Calculated properties

HSE12 predicts that a (11-20) slab of potassium bismuth telluride (KBiTe2) (R-3m) (4.5 Å thick) has an electron affinity χ of 2.54 eV.

DFT (PBEsol) predicts that Ag1 Cu3 Si2 Te8 Zn2 (C2) has an excess enthalpy over a mechanical mixture of I-42m Cu2ZnSiTe4 and I-42m Ag2ZnSiTe4 of 3.816 meV per atom.

r2SCAN meta-GGA predicts that a (101) slab of Y3ScAg2 intermetallic (P4/mmm) (13.6 Å thick) has a mean nearest-neighbor separation of 3.101 Å, a distance between the top and bottom atomic planes of the slab of 12.22 Å and a shortest nearest-neighbor distance of 2.973 Å.

r²SCAN+rVV10 gives Co2PdNi2 (R-3m) (remark: doubtful: it includes the strain energy of another functional's geometry) a ΔEf of 0.06 eV atom⁻¹.

r²SCAN+rVV10 predicts that the (010) surface of KHO (P21/c) (9.8 Å film) has an electron affinity χ of 0.72 eV.

DFT (PBEsol) predicts that a (100) slab of NbWMo4 intermetallic (Cmm2) (7.9 Å thick) has an E_vac − EF of 4.08 eV.

DFT-LDA predicts that a neutral missing bromine atom (V_Br) in Ac1 Br2 I1 (Cmcm) (24-atom supercell, elemental reference states) (remark: doubtful: it includes the strain energy of another functional's geometry) has a ΔEf of 4.20 eV.

HISS gives InGaSb2 (R3m) a density of electronic states g(E) within roughly 0.4 eV on either side of the Fermi level of 0.017 states/eV per atom.

DFT (PBEsol) gives a neutral missing aluminum atom (V_Al) in strontium titanium aluminum oxide (Sr3TiAl2O9) (P-3m1) (calculated in a cell of 45 atoms) a density of electronic states g(E) within roughly 0.4 eV on either side of the Fermi level of 0.723 states/eV per atom.

DFT (PBEsol) gives Zr5TaZn4 intermetallic (P4/mmm) an incompressibility of 119 GPa.

OFR2 gives tin-site indium (In_Sn) in U2Fe2Sn intermetallic (P4/mbm) (25% In doping) (remark: doubtful: the average over energy may be far from the value at the Fermi level itself, and can even change the other way) a density of electronic states g(E) within roughly 0.4 eV on either side of the Fermi level of 1.315 states/eV per atom.

r2SCAN meta-GGA predicts that the ordered In0.4Ga0.6As0.2Sb0.8(11-20) surface (R3m) (8.8 Å thick) has a mean nearest-neighbor separation of 2.621 Å, a distance between the top and bottom atomic planes of the slab of 7.718 Å and a shortest nearest-neighbor distance of 2.416 Å.